{"formula": "reaction of SiCl(CH3)3 with HCOOH to form Si(CH3)3(OCHO) and HCl in the gas phase", "xc": "transition-state theory with Eckart tunneling on CCSD(T)//ωB97X-D3(BJ)", "remark": "the same calculation in ωB97M-V missed its lab check on rates", "log10(k_∞/cm³ molecule⁻¹ s⁻¹) at 100 °C": -29.6, "log10(k_∞/cm³ molecule⁻¹ s⁻¹) at 200 °C": -26.6, "log10(k_∞/cm³ molecule⁻¹ s⁻¹) at 300 °C": -24.5, "log10(k_∞/cm³ molecule⁻¹ s⁻¹) at 400 °C": -23.1}
{"formula": "reaction of WOCl4 with SiHCl3 to form WO(SiCl3)Cl3 and HCl in the gas phase", "xc": "transition-state theory with Eckart tunneling on ωB97M-V//ωB97X-D3(BJ)", "remark": "not checked against measurements", "log10(k_∞/cm³ molecule⁻¹ s⁻¹) at 100 °C": -37.4, "log10(k_∞/cm³ molecule⁻¹ s⁻¹) at 200 °C": -32.7, "log10(k_∞/cm³ molecule⁻¹ s⁻¹) at 300 °C": -29.6, "log10(k_∞/cm³ molecule⁻¹ s⁻¹) at 400 °C": -27.4}
{"formula": "gas-phase oxidative addition of HI to PtCl2(CO) to form PtHCl2I(CO)", "xc": "transition-state theory with Eckart tunneling on r2SCAN-D4//ωB97X-D3(BJ)", "remark": "the same calculation in ωB97M-V missed its lab check on rates; overstated, as the saddle lies below the reactants; may be far slower at low pressure", "log10(k_∞/cm³ molecule⁻¹ s⁻¹) at 100 °C": -9.6, "log10(k_∞/cm³ molecule⁻¹ s⁻¹) at 200 °C": -9.7, "log10(k_∞/cm³ molecule⁻¹ s⁻¹) at 300 °C": -9.9, "log10(k_∞/cm³ molecule⁻¹ s⁻¹) at 400 °C": -10.3}
{"formula": "reaction of GeH4 with N2H4 to form GeH3NHNH2 and H2 in the gas phase", "xc": "transition-state theory with Eckart tunneling on PBE0-D3(BJ)//ωB97X-D3(BJ)", "remark": "the same calculation in ωB97M-V missed its lab check on rates", "log10(k_∞/cm³ molecule⁻¹ s⁻¹) at 100 °C": -37.8, "log10(k_∞/cm³ molecule⁻¹ s⁻¹) at 200 °C": -32.5, "log10(k_∞/cm³ molecule⁻¹ s⁻¹) at 300 °C": -29.0, "log10(k_∞/cm³ molecule⁻¹ s⁻¹) at 400 °C": -26.5}
{"formula": "gas-phase reaction Si(CH3)3(OCH3) + cyclo[OSiH2OSiH2OSiH2] → Si(CH3)3(OSiH2OSiH2OSiH2OCH3)", "case": "second reactant: a molecular model of a siloxane ring of three Si; surface modeled: silica", "xc": "transition-state theory with Eckart tunneling on r2SCAN-D4//ωB97X-D3(BJ)", "remark": "not checked against measurements", "log10(k_∞/cm³ molecule⁻¹ s⁻¹) at 100 °C": -30.3, "log10(k_∞/cm³ molecule⁻¹ s⁻¹) at 200 °C": -27.3, "log10(k_∞/cm³ molecule⁻¹ s⁻¹) at 300 °C": -25.4, "log10(k_∞/cm³ molecule⁻¹ s⁻¹) at 400 °C": -23.9}
{"formula": "gas-phase ligand exchange Ru(C2H5)Cp(CO)2 + Al(CH3)3 → Ru(CH3)Cp(CO)2 + Al(C2H5)(CH3)2", "xc": "transition-state theory with Eckart tunneling on PW6B95-D3(BJ)//ωB97X-D3(BJ)", "remark": "not checked against measurements; a lower saddle may exist", "log10(k_∞/cm³ molecule⁻¹ s⁻¹) at 100 °C": -33.9, "log10(k_∞/cm³ molecule⁻¹ s⁻¹) at 200 °C": -30.1, "log10(k_∞/cm³ molecule⁻¹ s⁻¹) at 300 °C": -27.6, "log10(k_∞/cm³ molecule⁻¹ s⁻¹) at 400 °C": -25.9}
{"formula": "gas-phase oxidative addition Mo(CH2CHCH2)Cp(CO) + CH3OH → MoH(CH2CHCH2)(CH3O)Cp(CO)", "xc": "transition-state theory with Eckart tunneling on PBE0-D3(BJ)//ωB97X-D3(BJ)", "remark": "the same calculation in ωB97M-V missed its lab check on rates; part of the path wasn't followed, so the barrier may be higher; may be far slower at low pressure", "log10(k_∞/cm³ molecule⁻¹ s⁻¹) at 100 °C": -16.3, "log10(k_∞/cm³ molecule⁻¹ s⁻¹) at 200 °C": -16.1, "log10(k_∞/cm³ molecule⁻¹ s⁻¹) at 300 °C": -15.9, "log10(k_∞/cm³ molecule⁻¹ s⁻¹) at 400 °C": -15.7}
{"formula": "ligand redistribution MoOCl4(g) + AlH3(g) → MoH(O)Cl3(g) + AlH2Cl(g)", "xc": "transition-state theory with Eckart tunneling on ωB97M-V//ωB97X-D3(BJ) (ωB97X-V for some structures)", "remark": "not checked against measurements; in ωB97M-V at 300 °C it's limited by collisions, so only an upper bound; overstated, as the saddle lies below the reactants", "log10(k_∞/cm³ molecule⁻¹ s⁻¹) at 100 °C": -9.4, "log10(k_∞/cm³ molecule⁻¹ s⁻¹) at 200 °C": -9.3, "log10(k_∞/cm³ molecule⁻¹ s⁻¹) at 300 °C": -9.3, "log10(k_∞/cm³ molecule⁻¹ s⁻¹) at 400 °C": -9.2}
{"formula": "ligand redistribution RhF6(g) + Al(CH3)3(g) → Rh(CH3)F5(g) + Al(CH3)2F(g)", "xc": "transition-state theory with Eckart tunneling on PW6B95-D3(BJ)//ωB97X-D3(BJ)", "remark": "not checked against measurements; in ωB97M-V at 300 °C it's limited by collisions, so only an upper bound; one step's saddle wasn't found in DFT; overstated, as the saddle lies below the reactants; the pair may be trapped as a complex", "log10(k_∞/cm³ molecule⁻¹ s⁻¹) at 100 °C": -9.5, "log10(k_∞/cm³ molecule⁻¹ s⁻¹) at 200 °C": -9.5, "log10(k_∞/cm³ molecule⁻¹ s⁻¹) at 300 °C": -9.4, "log10(k_∞/cm³ molecule⁻¹ s⁻¹) at 400 °C": -9.4}
{"formula": "ligand redistribution AlF3(g) + Si2H6(g) → AlHF2(g) + SiH3SiH2F(g)", "xc": "transition-state theory with Eckart tunneling on PBE0-D3(BJ)//ωB97X-D3(BJ)", "remark": "not checked against measurements", "log10(k_∞/cm³ molecule⁻¹ s⁻¹) at 100 °C": -17.8, "log10(k_∞/cm³ molecule⁻¹ s⁻¹) at 200 °C": -16.9, "log10(k_∞/cm³ molecule⁻¹ s⁻¹) at 300 °C": -16.3, "log10(k_∞/cm³ molecule⁻¹ s⁻¹) at 400 °C": -15.9}
{"formula": "gas-phase ligand exchange Ru(MeCp)2 + AlH3 → RuH(MeCp) + AlH2(MeCp)", "xc": "transition-state theory with Eckart tunneling on ωB97M-V//ωB97X-D3(BJ)", "remark": "not checked against measurements; in ωB97M-V at 300 °C it's limited by the products' separation, so only an upper bound", "log10(k_∞/cm³ molecule⁻¹ s⁻¹) at 100 °C": -43.6, "log10(k_∞/cm³ molecule⁻¹ s⁻¹) at 200 °C": -35.5, "log10(k_∞/cm³ molecule⁻¹ s⁻¹) at 300 °C": -30.2, "log10(k_∞/cm³ molecule⁻¹ s⁻¹) at 400 °C": -26.5}
{"formula": "reaction of BCl3 with (CH3)2NNH2 to form BCl2NHN(CH3)2 and HCl in the gas phase", "xc": "transition-state theory with Eckart tunneling on PW6B95-D3(BJ)//ωB97X-D3(BJ)", "remark": "the same calculation in ωB97M-V missed its lab check on rates", "log10(k_∞/cm³ molecule⁻¹ s⁻¹) at 100 °C": -17.1, "log10(k_∞/cm³ molecule⁻¹ s⁻¹) at 200 °C": -16.6, "log10(k_∞/cm³ molecule⁻¹ s⁻¹) at 300 °C": -16.3, "log10(k_∞/cm³ molecule⁻¹ s⁻¹) at 400 °C": -16.0}
{"formula": "the gas-phase reaction Si(CH3)3(NHSi(CH3)3) + Si(OH)2(OSiH3)2 → Si(CH3)3(OSi(OH)(OSiH3)2) + Si(CH3)3(NH2)", "case": "second reactant: a molecular model of a geminal silanol; surface modeled: silica", "xc": "transition-state theory with Eckart tunneling on r2SCAN-D4//ωB97X-D3(BJ)", "remark": "not checked against measurements", "log10(k_∞/cm³ molecule⁻¹ s⁻¹) at 100 °C": -26.1, "log10(k_∞/cm³ molecule⁻¹ s⁻¹) at 200 °C": -24.5, "log10(k_∞/cm³ molecule⁻¹ s⁻¹) at 300 °C": -23.4, "log10(k_∞/cm³ molecule⁻¹ s⁻¹) at 400 °C": -22.7}
{"formula": "insertion channel of the gas-phase SiH2 + AlF3 reaction leading to Al(SiH2F)F2", "xc": "transition-state theory with Eckart tunneling on r2SCAN-D4//ωB97X-D3(BJ)", "remark": "the same calculation in ωB97M-V missed its lab check on rates; in ωB97M-V at 300 °C it's limited by collisions, so only an upper bound; overstated, as the saddle lies below the reactants; may be far slower at low pressure", "log10(k_∞/cm³ molecule⁻¹ s⁻¹) at 100 °C": -9.3, "log10(k_∞/cm³ molecule⁻¹ s⁻¹) at 200 °C": -9.3, "log10(k_∞/cm³ molecule⁻¹ s⁻¹) at 300 °C": -9.2, "log10(k_∞/cm³ molecule⁻¹ s⁻¹) at 400 °C": -9.2}
{"formula": "gas-phase reaction Cu(acac)2 + Zn(C2H5)2 → Cu(C2H5)(acac) + Zn(C2H5)(acac)", "case": "acac: acetylacetonate", "xc": "transition-state theory with Eckart tunneling on r2SCAN-D4//ωB97X-D3(BJ)", "remark": "not checked against measurements; overstated, as the saddle lies below the reactants", "log10(k_∞/cm³ molecule⁻¹ s⁻¹) at 100 °C": -13.2, "log10(k_∞/cm³ molecule⁻¹ s⁻¹) at 200 °C": -13.8, "log10(k_∞/cm³ molecule⁻¹ s⁻¹) at 300 °C": -14.2, "log10(k_∞/cm³ molecule⁻¹ s⁻¹) at 400 °C": -14.4}
{"formula": "gas-phase reaction SiCl(CH3)3 + Si(OOH)(OSiH3)3 → Si(CH3)3(OOSi(OSiH3)3) + HCl", "case": "second reactant: a molecular model of a hydroperoxide; surface modeled: silica", "xc": "transition-state theory with Eckart tunneling on PBE0-D3(BJ)//ωB97X-D3(BJ)", "remark": "not checked against measurements", "log10(k_∞/cm³ molecule⁻¹ s⁻¹) at 100 °C": -30.3, "log10(k_∞/cm³ molecule⁻¹ s⁻¹) at 200 °C": -27.4, "log10(k_∞/cm³ molecule⁻¹ s⁻¹) at 300 °C": -25.5, "log10(k_∞/cm³ molecule⁻¹ s⁻¹) at 400 °C": -24.2}